Compound; System; Functional; Remark; Adsorption energy for molecular (undissociated) adsorption, negative if favourable [eV]
amorphous Si3N4 with 4.3×10¹⁴ cm⁻² NH2 and 4.3×10¹⁴ cm⁻² NH; "RuO4 adsorbed on a full inhibitor layer of trichloro(propyl)silane (bound by Si(nPr)Cl3 + H* → SiC3H7Cl2* + HCl; 2.6 per nm²), less one molecule per cell,, 1.16 nm² cell"; r²SCAN+rVV10; "not checked against measurements; one patch of a glass that a learned potential made; the slab has a lower form"; -0.62
methylated amorphous SiO2 (a model of SiOCH), with 2.8 Si-CH3 and 1.4 OH per nm², carrying the product of C-H* + RuO4 → C-(RuO4·H)*; H2 adsorbed, 1.45 nm² cell; r²SCAN+rVV10; "not checked against measurements; one patch of a glass that a learned potential made; the slab may have a lower form"; -0.08
W(110) (clean surface); "(cyclopentadienyl)tris(dimethylamido)hafnium adsorbed on a full inhibitor layer of benzenethiol (bound by PhSH → C6H5* + S* + ½ H2; 2.0 per nm²), less one molecule per cell,, 1.48 nm² cell"; r²SCAN+rVV10; not checked against measurements; -1.78
bare Ru(0001); "(cyclopentadienyl)trimethoxohafnium adsorbed on a full inhibitor layer of butanethiol (bound by BuSH → C4H9S* + ½ H2; 5.7 per nm²), less one molecule per cell,, 1.57 nm² cell"; rev-vdW-DF2//r²SCAN+rVV10; not checked against measurements; -0.54
amorphous Al2O3 with 7.2 OH/nm²; bis(ethylbenzene)molybdenum adsorbed, 2.22 nm² cell; optB88-vdW//r²SCAN+rVV10; "not checked against measurements; one patch of a glass that a learned potential made; the slab has a lower form"; -1.32